r²SCAN with HSE06 band edges gives Y-site C in trigonal yttrium oxide fluoride (in the growth that favours it most, with chemical potentials relative to the elements of 0 eV for C and -6.25 eV for Y) (remark: an unsure finite-size correction; not checked against measurements) a formation energy in the -4 charge state with the Fermi level at the valence band maximum of 24.21 eV and a formation energy in the -5 charge state with the Fermi level at the valence band maximum of 30.48 eV. r²SCAN ΔSCF on r²SCAN+rVV10 geometries predicts that an As atom (bonded to 3 H, and to Co of the surface) of intact adsorbed AsH3 on adsorbate-free Co(0001) (coverage 1.19 per nm²) (remark: its lab check passed, but had no case like this; its calibration, in a metal, may not carry over; at best metastable, as a reacted form is lower) has a binding energy of the As 3d5/2 photoemission line (zero at the Fermi level, calibrated using one measured line) of 42.44 eV. HSE06 on r²SCAN geometries predicts that an O atom (neighbours Ga at 1.82 Å (which has 4 O), Ga at 2.00 Å (4 O), In at 2.16 Å (6 O), In at 2.31 Å (6 O); 2.33 Å from the defect) at an O vacancy holding one H (charge +1; as H on metal; the missing O was bonded to 1 In and 2 Ga; nearest metals Ga at 1.9 Å, In at 2.2 Å, Ga at 2.4 Å, Ga at 2.9 Å and Ga at 3.5 Å) in a-InGaO (In:Ga = 1:1) (remark: such values missed their lab check; a learned potential made the glass) has an electric quadrupole coupling constant C_Q of the O-17 nucleus of -3.47 MHz and a η<sub>Q</sub> of 0.13. LAK on r²SCAN geometries predicts that an O atom (bonded to 1 Ga and 2 Zn; 1.95 Å from the defect) at an O vacancy (charge +2; the missing O was bonded to 1 Ga and 3 Zn; nearest metals Zn at 1.7 Å, Ga at 2.3 Å, Ga at 2.6 Å, Zn at 2.8 Å and Zn at 2.8 Å) in amorphous In-Ga-Zn oxide (In:Ga:Zn = 1:3:6) (remark: such values missed their lab check; a learned potential made the glass; includes a lasting rearrangement of the glass) has an electric quadrupole coupling constant C_Q of the O-17 nucleus of 4.53 MHz. ωB97X-D3(BJ) gives gaseous Ti(N(CH3)2)(CH3)Cl2 a molecular dipole moment of 3.93 D. RPBE//rev-vdW-DF2 predicts that SiF3 adsorbed on Ru/Si-terminated CsCl-type RuSi(110) precovered with 12.3 F per nm² (0.97 nm² cell) (remark: the same calculation in rev-vdW-DF2 missed its lab check on clean surfaces; the surface itself rearranges; the layer rearranges into a lower form than its reference; an adsorbed state may be short-lived; the layer has a lower arrangement that the search missed; may include a further rebuilding of the surface) has a formation energy relative to HF(g), SiH<sub>4</sub>(g) and H<sub>2</sub>(g) of -2.41 eV. harmonic transition-state theory on RPBE//rev-vdW-DF2 predicts that CH<sub>2</sub>N(CH<sub>2</sub>)CH<sub>2</sub>CH<sub>2</sub>N* → CH<sub>2</sub>CH<sub>2</sub>N(CH<sub>2</sub>)CH<sub>2</sub>* + N* on the Al-terminated Ni<sub>2</sub>Al<sub>3</sub>(10-11) surface has a log10 of the forward rate constant in s⁻¹ at 200 °C of 0.7, a log10 of the forward rate constant in s⁻¹ at 300 °C of 3.0, a log10 of the forward rate constant in s⁻¹ at 400 °C of 4.6 and a lg(k<sub>rev</sub>/s⁻¹) at 300 °C, site-normalised, unit coverages of -4.7. HSE06 predicts that Cl on O's site next to Ge on Zr's site in monoclinic ZrO2 (P21/c) (charge 0, spin 1/2, on the O site with 3 Zr at a mean 2.09 Å, about C1 symmetry) (remark: this charge is never the stable one) has a sum of Cl atomic spin populations of 0.09 electrons, a sum of Ge atomic spin populations of 0.44 electrons, a sum of O atomic spin populations of 0.39 electrons and a sum of Zr atomic spin populations of 0.08 electrons. PBEsol ΔSCF on HSE06+D3(BJ) geometries predicts that a W atom (bonded to 5 Se at 2.49 to 2.54 Å and 1 W at 3.09 Å; 2.5 Å from the defect's centre; 3.1 Å into the monolayer WSe2 from the other interface) at a Se vacancy (charge -1; spin moment 1 μB; 1.6 Å into the monolayer WSe2 from the interface) in a stack of a-HfO<sub>2</sub> on monolayer WSe<sub>2</sub> (remark: atoms' shifts narrowly missed their lab check; one small model of the interface; the mean of any spin-split line) has a W 4f core-level shift relative to the same atom in the defect-free structure of -0.66 eV. HSE06 ΔSCF gives a Si atom (bonded to 4 C at 1.88 to 1.91 Å; 3.7 Å from the defect's centre; 1.9 Å into the 4H-SiC from the interface) at interstitial H (charge -1; 5.5 Å into the 4H-SiC from the interface) in a stack of SiO<sub>2</sub>/4H-SiC(1-100) interface (remark: atoms' shifts narrowly missed their lab check; one small model of the interface; the frozen core made Si's shifts 12% too large in test molecules) a Si 2p binding energy minus its average over interior sites of the 4H-SiC without the defect of -0.17 eV. HISS predicts that chlorine incorporated in place of oxygen in an amorphous oxide of In, Ga and Zn in the atomic ratio 2:3:1 (at an O site originally bonded to Ga at 1.83 Å, In at 2.01 Å, In at 2.33 Å) (remark: a learned potential made the glass; not checked against measurements; one site in one model) has a Fermi level, counted upwards from the conduction band minimum, at which the ion takes two electrons and parts into a neutral O vacancy and a distant ion (charge +1) of -0.63 eV. HSE06 predicts that Se on Si's site near the interface of pseudomorphic Si0.75Ge0.25 on Si(001) (2.0 Å into the Si from interface 1, at a site bonded to 4 Si) (remark: one site in one model; this method missed its lab check) has a +1/0 trap level above the silicon valence band edge of 0.90 eV and a distance of the (+1/0) trap level below E<sub>C</sub> of Si of 0.23 eV.